At the transition-state theory with Eckart tunneling on r²SCAN-D4//ωB97X-D3(BJ) level, the reaction GeH4(g) + SiH2Cl2(g) → GeH3SiHCl2(g) + H2(g) (remark: not checked against measurements) shows a log₁₀ of the second-order rate constant (cm³ molecule⁻¹ s⁻¹) in the infinite-pressure limit at 100 °C of -45.9, a log₁₀ of the second-order rate constant (cm³ molecule⁻¹ s⁻¹) in the infinite-pressure limit at 200 °C of -39.0, a log₁₀ of the second-order rate constant (cm³ molecule⁻¹ s⁻¹) in the infinite-pressure limit at 300 °C of -34.4 and a log₁₀ of the second-order rate constant (cm³ molecule⁻¹ s⁻¹) in the infinite-pressure limit at 400 °C of -31.1.
At the transition-state theory with Eckart tunneling on ωB97M-V//ωB97X-D3(BJ) level, the gas-phase proton-transfer reaction MoO(OH)Cl3 + H2O → MoO(OH)2Cl2 + HCl (remark: this method missed its lab check on rates) shows a log₁₀ of the second-order rate constant (cm³ molecule⁻¹ s⁻¹) in the infinite-pressure limit at 100 °C of -14.5, a log₁₀ of the second-order rate constant (cm³ molecule⁻¹ s⁻¹) in the infinite-pressure limit at 200 °C of -14.4, a log₁₀ of the second-order rate constant (cm³ molecule⁻¹ s⁻¹) in the infinite-pressure limit at 300 °C of -14.4 and a log₁₀ of the second-order rate constant (cm³ molecule⁻¹ s⁻¹) in the infinite-pressure limit at 400 °C of -14.3.
At the transition-state theory with Eckart tunneling on r²SCAN-D4//ωB97X-D3(BJ) level, the gas-phase proton-transfer reaction WF4I2 + HI → WF3I3 + HF (remark: the same calculation in ωB97M-V missed its lab check on rates) shows a log₁₀ of the second-order rate constant (cm³ molecule⁻¹ s⁻¹) in the infinite-pressure limit at 100 °C of -29.8, a log₁₀ of the second-order rate constant (cm³ molecule⁻¹ s⁻¹) in the infinite-pressure limit at 200 °C of -26.3, a log₁₀ of the second-order rate constant (cm³ molecule⁻¹ s⁻¹) in the infinite-pressure limit at 300 °C of -24.0 and a log₁₀ of the second-order rate constant (cm³ molecule⁻¹ s⁻¹) in the infinite-pressure limit at 400 °C of -22.3.
According to transition-state theory with Eckart tunneling on PBE0-D3(BJ)//ωB97X-D3(BJ), the gas-phase oxygen transfer Ir(acac)(cod) + N2O → IrO(acac)(cod) + N2 (acac: acetylacetonate, cod: 1,5-cyclooctadiene) (remark: the same calculation in ωB97M-V missed its lab check on rates; needs a change of spin, so may be far slower; strong spin-orbit coupling is left out; a far lower saddle may exist) has a triplet-channel log₁₀[k∞(100 °C)/(cm³ molecule⁻¹ s⁻¹)] of -36.3, a triplet-channel log₁₀[k∞(200 °C)/(cm³ molecule⁻¹ s⁻¹)] of -31.4, a triplet-channel log₁₀[k∞(300 °C)/(cm³ molecule⁻¹ s⁻¹)] of -28.1 and a triplet-channel log₁₀[k∞(400 °C)/(cm³ molecule⁻¹ s⁻¹)] of -25.8.
At the transition-state theory with Eckart tunneling on CCSD(T)//ωB97X-D3(BJ) level, the oxidative addition RhCl3(g) + Cl2(g) → RhCl5(g) (remark: the same calculation in ωB97M-V missed its lab check on rates; a ground state's spin is unsure; a large T1 diagnostic; part of the path wasn't followed, so the barrier may be higher; needs a change of spin, so may be far slower; another path, which needs no crossing of spins, may set the rate; may be far slower at low pressure; its basis overbinds saddles with such heavy atoms, so the barrier is probably too low) shows a triplet-channel log₁₀[k∞(100 °C)/(cm³ molecule⁻¹ s⁻¹)] of -18.7, a triplet-channel log₁₀[k∞(200 °C)/(cm³ molecule⁻¹ s⁻¹)] of -17.5, a triplet-channel log₁₀[k∞(300 °C)/(cm³ molecule⁻¹ s⁻¹)] of -16.7 and a triplet-channel log₁₀[k∞(400 °C)/(cm³ molecule⁻¹ s⁻¹)] of -16.1.
According to transition-state theory with Eckart tunneling on CCSD(T)//ωB97X-D3(BJ), the gas-phase proton-transfer reaction Ni(CH2CHCH2)2 + HI → Ni(CH2CHCH2)I + CH3CHCH2 (remark: the same calculation in ωB97M-V missed its lab check on rates; a large T1 diagnostic; its basis overbinds saddles with such heavy atoms, so the barrier is probably too low) has a log₁₀ of the second-order rate constant (cm³ molecule⁻¹ s⁻¹) in the infinite-pressure limit at 100 °C of -13.0, a log₁₀ of the second-order rate constant (cm³ molecule⁻¹ s⁻¹) in the infinite-pressure limit at 200 °C of -13.0, a log₁₀ of the second-order rate constant (cm³ molecule⁻¹ s⁻¹) in the infinite-pressure limit at 300 °C of -13.0 and a log₁₀ of the second-order rate constant (cm³ molecule⁻¹ s⁻¹) in the infinite-pressure limit at 400 °C of -12.9.
At the transition-state theory with Eckart tunneling on ωB97M-V//ωB97X-D3(BJ) level, the gas-phase protolysis Ti(CH3)2Cp2 + HCl → Ti(CH3)Cp2Cl + CH4 (remark: this method missed its lab check on rates) shows a log₁₀ of the second-order rate constant (cm³ molecule⁻¹ s⁻¹) in the infinite-pressure limit at 100 °C of -16.6, a log₁₀ of the second-order rate constant (cm³ molecule⁻¹ s⁻¹) in the infinite-pressure limit at 200 °C of -16.1, a log₁₀ of the second-order rate constant (cm³ molecule⁻¹ s⁻¹) in the infinite-pressure limit at 300 °C of -15.8 and a log₁₀ of the second-order rate constant (cm³ molecule⁻¹ s⁻¹) in the infinite-pressure limit at 400 °C of -15.5.
According to transition-state theory with Eckart tunneling on ωB97M-V//ωB97X-D3(BJ), the gas-phase ligand exchange Ni(acac)2 + Al(CH3)2Cl → Ni(acac)Cl + Al(acac)(CH3)2 (acac: acetylacetonate) (remark: not checked against measurements; in ωB97M-V at 300 °C it's limited by collisions, so only an upper bound; a ground state's spin is unsure; overstated, as the saddle lies below the reactants) has a log₁₀ of the second-order rate constant (cm³ molecule⁻¹ s⁻¹) in the infinite-pressure limit at 100 °C of -9.6, a log₁₀ of the second-order rate constant (cm³ molecule⁻¹ s⁻¹) in the infinite-pressure limit at 200 °C of -9.5, a log₁₀ of the second-order rate constant (cm³ molecule⁻¹ s⁻¹) in the infinite-pressure limit at 300 °C of -9.7 and a log₁₀ of the second-order rate constant (cm³ molecule⁻¹ s⁻¹) in the infinite-pressure limit at 400 °C of -10.5.
At the transition-state theory with Eckart tunneling on PBE0-D3(BJ)//ωB97X-D3(BJ) level, the gas-phase ligand exchange TaH3Cp2 + SiH3N(CH3)2 → TaH2(N(CH3)2)Cp2 + SiH4 (remark: not checked against measurements) shows a log₁₀ of the second-order rate constant (cm³ molecule⁻¹ s⁻¹) in the infinite-pressure limit at 100 °C of -35.6, a log₁₀ of the second-order rate constant (cm³ molecule⁻¹ s⁻¹) in the infinite-pressure limit at 200 °C of -31.6, a log₁₀ of the second-order rate constant (cm³ molecule⁻¹ s⁻¹) in the infinite-pressure limit at 300 °C of -29.0 and a log₁₀ of the second-order rate constant (cm³ molecule⁻¹ s⁻¹) in the infinite-pressure limit at 400 °C of -27.1.
At the transition-state theory with Eckart tunneling on PBE0-D3(BJ)//ωB97X-D3(BJ) level, the ligand-exchange pathway from WOCl4 + In(CH3)3 to WO(CH3)Cl3 + In(CH3)2Cl in the gas phase (remark: not checked against measurements; overstated, as the saddle lies below the reactants) shows a log₁₀ of the second-order rate constant (cm³ molecule⁻¹ s⁻¹) in the infinite-pressure limit at 100 °C of -14.4, a log₁₀ of the second-order rate constant (cm³ molecule⁻¹ s⁻¹) in the infinite-pressure limit at 200 °C of -14.7, a log₁₀ of the second-order rate constant (cm³ molecule⁻¹ s⁻¹) in the infinite-pressure limit at 300 °C of -14.9 and a log₁₀ of the second-order rate constant (cm³ molecule⁻¹ s⁻¹) in the infinite-pressure limit at 400 °C of -15.0.
According to transition-state theory with Eckart tunneling on PBE0-D3(BJ)//ωB97X-D3(BJ), the gas-phase abstraction Ir(cod)Cp + H → Ir(cyclo[CH2CH2CHCHCH2CHCHCH])Cp + H2 (cod: 1,5-cyclooctadiene) (remark: not checked against measurements) has a log₁₀ of the second-order rate constant (cm³ molecule⁻¹ s⁻¹) in the infinite-pressure limit at 100 °C of -11.3, a log₁₀ of the second-order rate constant (cm³ molecule⁻¹ s⁻¹) in the infinite-pressure limit at 200 °C of -11.1, a log₁₀ of the second-order rate constant (cm³ molecule⁻¹ s⁻¹) in the infinite-pressure limit at 300 °C of -11.0 and a log₁₀ of the second-order rate constant (cm³ molecule⁻¹ s⁻¹) in the infinite-pressure limit at 400 °C of -10.9.
At the transition-state theory with Eckart tunneling on ωB97M-V//ωB97X-D3(BJ) level, the gas-phase proton-transfer reaction GeCl4 + CH3SH → GeCl3SCH3 + HCl (remark: this method missed its lab check on rates) shows a log₁₀ of the second-order rate constant (cm³ molecule⁻¹ s⁻¹) in the infinite-pressure limit at 100 °C of -28.2, a log₁₀ of the second-order rate constant (cm³ molecule⁻¹ s⁻¹) in the infinite-pressure limit at 200 °C of -25.2, a log₁₀ of the second-order rate constant (cm³ molecule⁻¹ s⁻¹) in the infinite-pressure limit at 300 °C of -23.3 and a log₁₀ of the second-order rate constant (cm³ molecule⁻¹ s⁻¹) in the infinite-pressure limit at 400 °C of -21.8.
At the transition-state theory with Eckart tunneling on PBE0-D3(BJ)//ωB97X-D3(BJ) level, the gas-phase protolysis SiBr4 + CH3C(O)OH → SiBr3OC(CH3)(O) + HBr (remark: the same calculation in ωB97M-V missed its lab check on rates; part of the path wasn't followed, so the barrier may be higher) shows a log₁₀ of the second-order rate constant (cm³ molecule⁻¹ s⁻¹) in the infinite-pressure limit at 100 °C of -22.3, a log₁₀ of the second-order rate constant (cm³ molecule⁻¹ s⁻¹) in the infinite-pressure limit at 200 °C of -20.8, a log₁₀ of the second-order rate constant (cm³ molecule⁻¹ s⁻¹) in the infinite-pressure limit at 300 °C of -19.8 and a log₁₀ of the second-order rate constant (cm³ molecule⁻¹ s⁻¹) in the infinite-pressure limit at 400 °C of -19.0.
According to transition-state theory with Eckart tunneling on r²SCAN-D4//ωB97X-D3(BJ), the gas-phase reaction of CpMo(CO)2(allyl) with SiH(CH3)3 to give CpMo(CO)2H and Si(CH2CHCH2)(CH3)3 (remark: not checked against measurements) has a log₁₀ of the second-order rate constant (cm³ molecule⁻¹ s⁻¹) in the infinite-pressure limit at 100 °C of -40.7, a log₁₀ of the second-order rate constant (cm³ molecule⁻¹ s⁻¹) in the infinite-pressure limit at 200 °C of -35.4, a log₁₀ of the second-order rate constant (cm³ molecule⁻¹ s⁻¹) in the infinite-pressure limit at 300 °C of -31.9 and a log₁₀ of the second-order rate constant (cm³ molecule⁻¹ s⁻¹) in the infinite-pressure limit at 400 °C of -29.5.
According to transition-state theory with Eckart tunneling on r²SCAN-D4//ωB97X-D3(BJ), the gas-phase oxidative addition RhCp + H2S → RhHCp(SH) (remark: the same calculation in ωB97M-V missed its lab check on rates; in ωB97M-V at 300 °C it's limited by collisions, so only an upper bound; part of the path wasn't followed, so the barrier may be higher; needs a change of spin, so may be far slower; overstated, as the saddle lies below the reactants; may be far slower at low pressure) has a triplet-channel log₁₀[k∞(100 °C)/(cm³ molecule⁻¹ s⁻¹)] of -9.4, a triplet-channel log₁₀[k∞(200 °C)/(cm³ molecule⁻¹ s⁻¹)] of -9.3, a triplet-channel log₁₀[k∞(300 °C)/(cm³ molecule⁻¹ s⁻¹)] of -9.3 and a triplet-channel log₁₀[k∞(400 °C)/(cm³ molecule⁻¹ s⁻¹)] of -9.3.
According to transition-state theory with Eckart tunneling on PBE0-D3(BJ)//ωB97X-D3(BJ), the gas-phase proton-transfer reaction Pt(CH3)Cl(CO)2 + HCl → PtCl2(CO)2 + CH4 (remark: the same calculation in ωB97M-V missed its lab check on rates) has a log₁₀ of the second-order rate constant (cm³ molecule⁻¹ s⁻¹) in the infinite-pressure limit at 100 °C of -29.6, a log₁₀ of the second-order rate constant (cm³ molecule⁻¹ s⁻¹) in the infinite-pressure limit at 200 °C of -26.1, a log₁₀ of the second-order rate constant (cm³ molecule⁻¹ s⁻¹) in the infinite-pressure limit at 300 °C of -23.9 and a log₁₀ of the second-order rate constant (cm³ molecule⁻¹ s⁻¹) in the infinite-pressure limit at 400 °C of -22.2.
At the transition-state theory with Eckart tunneling on ωB97M-V//ωB97X-D3(BJ) level, the gas-phase reaction Al(N(CH3)2)3 + CH3 → Al(CH3NCH2)(N(CH3)2)2 + CH4 shows a log₁₀ of the second-order rate constant (cm³ molecule⁻¹ s⁻¹) in the infinite-pressure limit at 100 °C of -17.1, a log₁₀ of the second-order rate constant (cm³ molecule⁻¹ s⁻¹) in the infinite-pressure limit at 200 °C of -16.2, a log₁₀ of the second-order rate constant (cm³ molecule⁻¹ s⁻¹) in the infinite-pressure limit at 300 °C of -15.6 and a log₁₀ of the second-order rate constant (cm³ molecule⁻¹ s⁻¹) in the infinite-pressure limit at 400 °C of -15.2.
According to transition-state theory with Eckart tunneling on ωB97M-V//ωB97X-D3(BJ), the ligand-exchange pathway from ZrCl4 + GeH4 to ZrHCl3 + GeH3Cl in the gas phase (remark: not checked against measurements) has a log₁₀ of the second-order rate constant (cm³ molecule⁻¹ s⁻¹) in the infinite-pressure limit at 100 °C of -33.1, a log₁₀ of the second-order rate constant (cm³ molecule⁻¹ s⁻¹) in the infinite-pressure limit at 200 °C of -28.9, a log₁₀ of the second-order rate constant (cm³ molecule⁻¹ s⁻¹) in the infinite-pressure limit at 300 °C of -26.1 and a log₁₀ of the second-order rate constant (cm³ molecule⁻¹ s⁻¹) in the infinite-pressure limit at 400 °C of -24.1.
According to transition-state theory with Eckart tunneling on ωB97M-V//ωB97X-D3(BJ), the gas-phase proton-transfer reaction TaHI4 + H2 → TaH2I3 + HI (remark: this method missed its lab check on rates) has a log₁₀ of the second-order rate constant (cm³ molecule⁻¹ s⁻¹) in the infinite-pressure limit at 100 °C of -28.3, a log₁₀ of the second-order rate constant (cm³ molecule⁻¹ s⁻¹) in the infinite-pressure limit at 200 °C of -24.7, a log₁₀ of the second-order rate constant (cm³ molecule⁻¹ s⁻¹) in the infinite-pressure limit at 300 °C of -22.4 and a log₁₀ of the second-order rate constant (cm³ molecule⁻¹ s⁻¹) in the infinite-pressure limit at 400 °C of -20.7.
At the transition-state theory with Eckart tunneling on r²SCAN-D4//ωB97X-D3(BJ) level, the gas-phase protolysis Pt(MeCp)(CH3)3 + (CH3)2NNH2 → Pt(CH3N(CH3)NH)(MeCp)(CH3)2 + CH4 (remark: the same calculation in ωB97M-V missed its lab check on rates) shows a log₁₀ of the second-order rate constant (cm³ molecule⁻¹ s⁻¹) in the infinite-pressure limit at 100 °C of -39.4, a log₁₀ of the second-order rate constant (cm³ molecule⁻¹ s⁻¹) in the infinite-pressure limit at 200 °C of -34.7, a log₁₀ of the second-order rate constant (cm³ molecule⁻¹ s⁻¹) in the infinite-pressure limit at 300 °C of -31.5 and a log₁₀ of the second-order rate constant (cm³ molecule⁻¹ s⁻¹) in the infinite-pressure limit at 400 °C of -29.2.
According to transition-state theory with Eckart tunneling on ωB97M-V//ωB97X-D3(BJ), the ligand-exchange pathway from AlH(CH3)2 + GeH4 to AlH2(CH3) + GeH3CH3 in the gas phase (remark: not checked against measurements) has a log₁₀ of the second-order rate constant (cm³ molecule⁻¹ s⁻¹) in the infinite-pressure limit at 100 °C of -30.5, a log₁₀ of the second-order rate constant (cm³ molecule⁻¹ s⁻¹) in the infinite-pressure limit at 200 °C of -26.9, a log₁₀ of the second-order rate constant (cm³ molecule⁻¹ s⁻¹) in the infinite-pressure limit at 300 °C of -24.6 and a log₁₀ of the second-order rate constant (cm³ molecule⁻¹ s⁻¹) in the infinite-pressure limit at 400 °C of -22.9.
According to transition-state theory with Eckart tunneling on PW6B95-D3(BJ)//ωB97X-D3(BJ), the gas-phase ligand exchange TaH2Br3 + SiH4 → TaH3Br2 + SiH3Br (remark: not checked against measurements) has a log₁₀ of the second-order rate constant (cm³ molecule⁻¹ s⁻¹) in the infinite-pressure limit at 100 °C of -24.3, a log₁₀ of the second-order rate constant (cm³ molecule⁻¹ s⁻¹) in the infinite-pressure limit at 200 °C of -22.0, a log₁₀ of the second-order rate constant (cm³ molecule⁻¹ s⁻¹) in the infinite-pressure limit at 300 °C of -20.4 and a log₁₀ of the second-order rate constant (cm³ molecule⁻¹ s⁻¹) in the infinite-pressure limit at 400 °C of -19.3.
According to transition-state theory with Eckart tunneling on ωB97M-V//ωB97X-D3(BJ), the reaction WH2(C5H5)2 + TiCl4 → WHCl(C5H5)2 + TiHCl3 in the gas phase (remark: not checked against measurements) has a log₁₀ of the second-order rate constant (cm³ molecule⁻¹ s⁻¹) in the infinite-pressure limit at 100 °C of -27.7, a log₁₀ of the second-order rate constant (cm³ molecule⁻¹ s⁻¹) in the infinite-pressure limit at 200 °C of -25.1, a log₁₀ of the second-order rate constant (cm³ molecule⁻¹ s⁻¹) in the infinite-pressure limit at 300 °C of -23.4 and a log₁₀ of the second-order rate constant (cm³ molecule⁻¹ s⁻¹) in the infinite-pressure limit at 400 °C of -22.2.
According to transition-state theory with Eckart tunneling on ωB97M-V//ωB97X-D3(BJ), the abstraction reaction OH + Co(acac)2 → H2O + Co(CH3C(O)CHC(CH2)O)(acac) (gas phase) (acac: acetylacetonate) (remark: not checked against measurements) has a log₁₀ of the second-order rate constant (cm³ molecule⁻¹ s⁻¹) in the infinite-pressure limit at 100 °C of -12.9, a log₁₀ of the second-order rate constant (cm³ molecule⁻¹ s⁻¹) in the infinite-pressure limit at 200 °C of -12.8, a log₁₀ of the second-order rate constant (cm³ molecule⁻¹ s⁻¹) in the infinite-pressure limit at 300 °C of -12.8 and a log₁₀ of the second-order rate constant (cm³ molecule⁻¹ s⁻¹) in the infinite-pressure limit at 400 °C of -12.7.
At the transition-state theory with Eckart tunneling on r²SCAN-D4//ωB97X-D3(BJ) level, the gas-phase ligand exchange Al(CH3)2Cl + GeH4 → AlH(CH3)Cl + GeH3CH3 (remark: not checked against measurements) shows a log₁₀ of the second-order rate constant (cm³ molecule⁻¹ s⁻¹) in the infinite-pressure limit at 100 °C of -29.6, a log₁₀ of the second-order rate constant (cm³ molecule⁻¹ s⁻¹) in the infinite-pressure limit at 200 °C of -26.3, a log₁₀ of the second-order rate constant (cm³ molecule⁻¹ s⁻¹) in the infinite-pressure limit at 300 °C of -24.0 and a log₁₀ of the second-order rate constant (cm³ molecule⁻¹ s⁻¹) in the infinite-pressure limit at 400 °C of -22.4.
At the transition-state theory with Eckart tunneling on CCSD(T)//ωB97X-D3(BJ) level, the gas-phase ligand exchange IrCl(CO)3 + SiH2Cl2 → IrH(CO)3 + SiHCl3 (remark: not checked against measurements; its basis overbinds saddles with such heavy atoms, so the barrier is probably too low) shows a log₁₀ of the second-order rate constant (cm³ molecule⁻¹ s⁻¹) in the infinite-pressure limit at 100 °C of -20.8, a log₁₀ of the second-order rate constant (cm³ molecule⁻¹ s⁻¹) in the infinite-pressure limit at 200 °C of -19.7, a log₁₀ of the second-order rate constant (cm³ molecule⁻¹ s⁻¹) in the infinite-pressure limit at 300 °C of -18.9 and a log₁₀ of the second-order rate constant (cm³ molecule⁻¹ s⁻¹) in the infinite-pressure limit at 400 °C of -18.4.
At the transition-state theory with Eckart tunneling on CCSD(T)//ωB97X-D3(BJ) level, the Al(CH2)(CH3)Cl + HF abstraction channel of the gas-phase F + Al(CH3)2Cl reaction (remark: this method's rates of abstraction were about tenfold off measurements; in ωB97M-V at 300 °C it's limited by collisions, so only an upper bound; overstated, as the saddle lies below the reactants; the pair may be trapped as a complex) shows a log₁₀ of the second-order rate constant (cm³ molecule⁻¹ s⁻¹) in the infinite-pressure limit at 100 °C of -9.3, a log₁₀ of the second-order rate constant (cm³ molecule⁻¹ s⁻¹) in the infinite-pressure limit at 200 °C of -9.2, a log₁₀ of the second-order rate constant (cm³ molecule⁻¹ s⁻¹) in the infinite-pressure limit at 300 °C of -9.2 and a log₁₀ of the second-order rate constant (cm³ molecule⁻¹ s⁻¹) in the infinite-pressure limit at 400 °C of -9.1.
According to transition-state theory with Eckart tunneling on r²SCAN-D4//ωB97X-D3(BJ), the reaction MoO2I2(g) + Si2Cl6(g) → MoO2(SiCl3)I(g) + SiCl3I(g) (remark: not checked against measurements; a lower saddle may exist) has a log₁₀ of the second-order rate constant (cm³ molecule⁻¹ s⁻¹) in the infinite-pressure limit at 100 °C of -50.0, a log₁₀ of the second-order rate constant (cm³ molecule⁻¹ s⁻¹) in the infinite-pressure limit at 200 °C of -42.9, a log₁₀ of the second-order rate constant (cm³ molecule⁻¹ s⁻¹) in the infinite-pressure limit at 300 °C of -38.2 and a log₁₀ of the second-order rate constant (cm³ molecule⁻¹ s⁻¹) in the infinite-pressure limit at 400 °C of -34.9.
At the transition-state theory with Eckart tunneling on PBE0-D3(BJ)//ωB97X-D3(BJ) level, the ligand-exchange pathway from RhH(CO)4 + Ga(CH3)3 to Rh(CH3)(CO)4 + GaH(CH3)2 in the gas phase (remark: not checked against measurements; a far lower saddle may exist) shows a log₁₀ of the second-order rate constant (cm³ molecule⁻¹ s⁻¹) in the infinite-pressure limit at 100 °C of -39.9, a log₁₀ of the second-order rate constant (cm³ molecule⁻¹ s⁻¹) in the infinite-pressure limit at 200 °C of -34.6, a log₁₀ of the second-order rate constant (cm³ molecule⁻¹ s⁻¹) in the infinite-pressure limit at 300 °C of -31.2 and a log₁₀ of the second-order rate constant (cm³ molecule⁻¹ s⁻¹) in the infinite-pressure limit at 400 °C of -28.7.
According to transition-state theory with Eckart tunneling on r²SCAN-D4//ωB97X-D3(BJ), the gas-phase addition of BCl3 to Ta((CH3)3CN)(N(CH3)2)3 giving Ta(BCl2NC(CH3)3)(N(CH3)2)3Cl (remark: not checked against measurements; a lower saddle may exist; overstated, as the saddle lies below the reactants; may be far slower at low pressure) has a log₁₀ of the second-order rate constant (cm³ molecule⁻¹ s⁻¹) in the infinite-pressure limit at 100 °C of -15.2, a log₁₀ of the second-order rate constant (cm³ molecule⁻¹ s⁻¹) in the infinite-pressure limit at 200 °C of -15.3, a log₁₀ of the second-order rate constant (cm³ molecule⁻¹ s⁻¹) in the infinite-pressure limit at 300 °C of -15.3 and a log₁₀ of the second-order rate constant (cm³ molecule⁻¹ s⁻¹) in the infinite-pressure limit at 400 °C of -15.3.
At the transition-state theory with Eckart tunneling on PBE0-D3(BJ)//ωB97X-D3(BJ) level, the gas-phase proton-transfer reaction Ta(CH3)3(OH)Cl + H2O → Ta(CH3)3(OH)2 + HCl (remark: the same calculation in ωB97M-V missed its lab check on rates) shows a log₁₀ of the second-order rate constant (cm³ molecule⁻¹ s⁻¹) in the infinite-pressure limit at 100 °C of -17.9, a log₁₀ of the second-order rate constant (cm³ molecule⁻¹ s⁻¹) in the infinite-pressure limit at 200 °C of -16.9, a log₁₀ of the second-order rate constant (cm³ molecule⁻¹ s⁻¹) in the infinite-pressure limit at 300 °C of -16.2 and a log₁₀ of the second-order rate constant (cm³ molecule⁻¹ s⁻¹) in the infinite-pressure limit at 400 °C of -15.7.
At the transition-state theory with Eckart tunneling on CCSD(T)//ωB97X-D3(BJ) level, the homogeneous gas reaction B(CH3)3 + CF3 → B(CH2)(CH3)2 + CHF3 (abstraction route) (remark: this method's rates of abstraction were about tenfold off measurements) shows a log₁₀ of the second-order rate constant (cm³ molecule⁻¹ s⁻¹) in the infinite-pressure limit at 100 °C of -17.5, a log₁₀ of the second-order rate constant (cm³ molecule⁻¹ s⁻¹) in the infinite-pressure limit at 200 °C of -16.8, a log₁₀ of the second-order rate constant (cm³ molecule⁻¹ s⁻¹) in the infinite-pressure limit at 300 °C of -16.3 and a log₁₀ of the second-order rate constant (cm³ molecule⁻¹ s⁻¹) in the infinite-pressure limit at 400 °C of -15.9.